Simulation summary

Crystal, System, Method, Remark, Energy of the conduction valley at 0.33 of the way from Γ to Z relative to the band edge (undoped host) [eV], Change on doping in the energy of the conduction valley at 0.33 of the way from Γ to Z relative to the band edge [eV]
"B-substituted Si3Ge (P-4m2, 3.12% of Ge atoms replaced, dopant density 3.8×10²⁰ cm⁻³)", "ordered-alloy model without spin-orbit coupling, periodic arrangement of neutral dopant atoms, undoped bulk r2SCAN cell dimensions", LAK on r2SCAN geometries, not checked against measurements, 0.156, -0.009
Si3Ge (P-4m2) with As on 1.56% of the Ge sites (1.9×10²⁰ cm⁻³), "ordered alloy, periodic array of neutral dopants, at the undoped r2SCAN lattice, no spin-orbit coupling", LAK on r2SCAN geometries, not checked against measurements, 0.156, 0.019
"Ga-substituted Si3Ge (P-4m2, 2.08% of Si atoms replaced, dopant density 7.5×10²⁰ cm⁻³)", "ordered alloy, periodic array of neutral dopants, site beside 2 Si and 2 Ge, at the undoped r2SCAN lattice, site symmetry mm2, no spin-orbit coupling", TASK on r2SCAN geometries, "not checked against measurements; another form is close in energy, and other methods may prefer it", 0.254, -0.001
"B-substituted Si3Ge (P-4m2, 2.08% of Ge atoms replaced, dopant density 2.5×10²⁰ cm⁻³)", "ordered-alloy model without spin-orbit coupling, periodic arrangement of neutral dopant atoms, undoped bulk r2SCAN cell dimensions", r²SCAN, not checked against measurements, 0.189, -0.007
"Sn-substituted Si3Ge (P-4m2, 2.08% of Ge atoms replaced, dopant density 2.5×10²⁰ cm⁻³)", "ordered-alloy model without spin-orbit coupling, periodic arrangement of neutral dopant atoms, undoped bulk r2SCAN cell dimensions", LAK on r2SCAN geometries, not checked against measurements, 0.156, 0.000
Si3Ge (P-4m2) with B on 0.694% of the Si sites (2.5×10²⁰ cm⁻³), "ordered alloy, periodic array of neutral dopants, site beside 4 Si, at the undoped r2SCAN lattice, site symmetry -42m, no spin-orbit coupling", LAK on r2SCAN geometries, "not checked against measurements; another form is close in energy, and other methods may prefer it", 0.156, 0.010
"Si3Ge:Al (P-4m2, 12.5% of Ge sites, [Al] = 1.5×10²¹ cm⁻³)", "ordered-alloy model without spin-orbit coupling, periodic arrangement of neutral dopant atoms, undoped bulk r2SCAN cell dimensions", LAK on r2SCAN geometries, not checked against measurements, 0.156, -0.039
Si3Ge (P-4m2) with As on 6.25% of the Ge sites (7.5×10²⁰ cm⁻³), "ordered alloy, periodic array of neutral dopants, at the undoped r2SCAN lattice, no spin-orbit coupling", r²SCAN, not checked against measurements, 0.189, 0.043
"B-substituted Si3Ge (P-4m2, 6.25% of Ge atoms replaced, dopant density 7.5×10²⁰ cm⁻³)", "ordered-alloy model without spin-orbit coupling, periodic arrangement of neutral dopant atoms, undoped bulk r2SCAN cell dimensions", TASK on r2SCAN geometries, not checked against measurements, 0.254, -0.029
Si3Ge (P-4m2) with Sb on 4.17% of the Si sites (1.5×10²¹ cm⁻³), "ordered alloy, periodic array of neutral dopants, site beside 2 Si and 2 Ge, at the undoped r2SCAN lattice, site symmetry mm2, no spin-orbit coupling", HSE06 on r2SCAN geometries, "not checked against measurements; another form is close in energy, and other methods may prefer it", 0.180, -0.005
Si3Ge (space group P-4m2) with substitutional P occupying 0.694% of the Si sublattice (2.5×10²⁰ atoms/cm³), "ordered alloy, periodic array of neutral dopants, site beside 4 Si, at the undoped r2SCAN lattice, site symmetry -42m, no spin-orbit coupling", LAK on r2SCAN geometries, "not checked against measurements; another form is close in energy, and other methods may prefer it", 0.156, -0.024
Si3Ge (P-4m2) with Sn on 1.56% of the Ge sites (1.9×10²⁰ cm⁻³), "ordered alloy, periodic array of neutral dopants, at the undoped r2SCAN lattice, no spin-orbit coupling", r²SCAN, not checked against measurements, 0.189, 0.002
"In-substituted Si3Ge (P-4m2, 1.56% of Ge atoms replaced, dopant density 1.9×10²⁰ cm⁻³)", "ordered-alloy model without spin-orbit coupling, periodic arrangement of neutral dopant atoms, undoped bulk r2SCAN cell dimensions", LAK on r2SCAN geometries, not checked against measurements, 0.156, -0.002
"Si3Ge:C (P-4m2, 4.17% of Si sites, [C] = 1.5×10²¹ cm⁻³)", "ordered alloy, periodic array of neutral dopants, site beside 4 Si, at the undoped r2SCAN lattice, site symmetry -42m, no spin-orbit coupling", r²SCAN, "not checked against measurements; another form is close in energy, and other methods may prefer it", 0.189, 0.062
Si3Ge (P-4m2) with Al on 1.04% of the Si sites (3.8×10²⁰ cm⁻³), "ordered alloy, periodic array of neutral dopants, site beside 2 Si and 2 Ge, at the undoped r2SCAN lattice, site symmetry mm2, no spin-orbit coupling", r²SCAN, "not checked against measurements; another form is close in energy, and other methods may prefer it", 0.189, 0.002
"Si3Ge:Sb (P-4m2, 12.5% of Ge sites, [Sb] = 1.5×10²¹ cm⁻³)", "ordered-alloy model without spin-orbit coupling, periodic arrangement of neutral dopant atoms, undoped bulk r2SCAN cell dimensions", LAK on r2SCAN geometries, not checked against measurements, 0.156, 0.104
"Al-substituted Si3Ge (P-4m2, 3.12% of Ge atoms replaced, dopant density 3.8×10²⁰ cm⁻³)", "ordered-alloy model without spin-orbit coupling, periodic arrangement of neutral dopant atoms, undoped bulk r2SCAN cell dimensions", r²SCAN, not checked against measurements, 0.189, -0.009
Si3Ge (P-4m2) with Te on 2.08% of the Ge sites (2.5×10²⁰ cm⁻³), "ordered alloy, periodic array of neutral dopants, at the undoped r2SCAN lattice, no spin-orbit coupling", r²SCAN, not checked against measurements, 0.189, 0.081
"Bi-substituted Si3Ge (P-4m2, 6.25% of Ge atoms replaced, dopant density 7.5×10²⁰ cm⁻³)", "ordered-alloy model without spin-orbit coupling, periodic arrangement of neutral dopant atoms, undoped bulk r2SCAN cell dimensions", LAK on r2SCAN geometries, not checked against measurements, 0.156, 0.122
"Si3Ge:Bi (P-4m2, 12.5% of Ge sites, [Bi] = 1.5×10²¹ cm⁻³)", "ordered-alloy model without spin-orbit coupling, periodic arrangement of neutral dopant atoms, undoped bulk r2SCAN cell dimensions", LAK on r2SCAN geometries, not checked against measurements, 0.156, 0.218
Si3Ge (space group P-4m2) with substitutional P occupying 6.25% of the Ge sublattice (7.5×10²⁰ atoms/cm³), "ordered-alloy model without spin-orbit coupling, periodic arrangement of neutral dopant atoms, undoped bulk r2SCAN cell dimensions", LAK on r2SCAN geometries, not checked against measurements, 0.156, 0.011